DFT results

Crystal & System & Theory & Remark & Nuclear quadrupole coupling constant C_Q of ¹⁷O [MHz] \\
\hline
amorphous In-Zn-O with In:Zn = 2:1 & O atom (bonded to 2 In and 2 Zn; 2.70 Å from the defect) at two interstitial H from a split H2 (charge 0; as one H on metal and a hydroxyl; the metals nearest to either H are Zn at 1.6 Å, Zn at 2.4 Å, In at 2.5 Å, Zn at 2.6 Å and In at 2.7 Å) & HSE06 on r2SCAN geometries & such values missed their lab check; a learned potential made the glass & 3.42 \\